Simulation summary

Ca$_{2}$Cu$_{2}$PAs (space group #187) / PET-MAD-S 1.6 (machine-learned potential) / elastic stiffness coefficient c$_{44}$: 42.05 GPa / Voigt-Reuss-Hill Poisson ratio ν$_{VRH}$: 0.212 / polycrystalline longitudinal sound velocity: 5.447 km/s / transverse sound velocity v$_{t}$ of the polycrystalline aggregate: 3.292 km/s / Θ$_{D}$ (elastic): 405.5 K